Computed values

Formula & Case & Theory & Remark & Electronic dielectric constant in the basal plane & High-frequency relative permittivity ε$_∞$ along c \\
\hline
wurtzite GaN with Be on 25% of the cation sites and Zr on 25% of the cation sites & stress-free, one quasi-random Ga24Be12Zr12N48 cell & LDA & the same calculation in r2SCAN+rVV10 missed its lab check & 6.68 & 6.83 \\
wz-GaN:Be,Ge with 4.17% Be and 4.17% Ge as percentages of all cation sites & stress-free, Ga$_{44}$Be$_2$Ge$_2$N$_{48}$ SQS supercell, one configuration & r²SCAN+rVV10 & this method missed its lab check & 5.36 & 5.52 \\
wz-GaN:Zn,Ge with 25% Zn and 25% Ge as percentages of all cation sites & stress-free, Ga$_{24}$Zn$_{12}$Ge$_{12}$N$_{48}$ SQS supercell, one configuration & LDA & the same calculation in r2SCAN+rVV10 missed its lab check & 6.19 & 6.41 \\
wz-ZnO:Li,Ga with 16.7% Li and 16.7% Ga as percentages of all cation sites & stress-free, Zn$_{32}$Li$_8$Ga$_8$O$_{48}$ SQS supercell, one configuration & HSE06 & the same calculation in r2SCAN+rVV10 missed its lab check & 3.51 & 3.57 \\
Ca-substituted wurtzite ZnO (25% cation-site substitution) & film orientation (0001), -2% biaxial strain, Zn$_{36}$Ca$_{12}$O$_{48}$ simulation cell, one quasi-random structure & LDA & the same calculation in r2SCAN+rVV10 missed its lab check & 4.30 & 4.39 \\
wz-AlN:Sr,Hf with 12.5% Sr and 12.5% Hf as percentages of all cation sites & stress-free, Al$_{36}$Sr$_6$Hf$_6$N$_{48}$ SQS supercell, one configuration & LDA & the same calculation in r2SCAN+rVV10 missed its lab check & 5.37 & 5.55 \\
wurtzite-structure ZnO with 2.08% cation-site occupancy by cerium and 2.08% charge-compensating metal-site vacancies & stress-free, Zn$_{46}$CeO$_{48}$ SQS supercell, one configuration & LDA & the same calculation in r2SCAN+rVV10 missed its lab check & 5.07 & 5.14 \\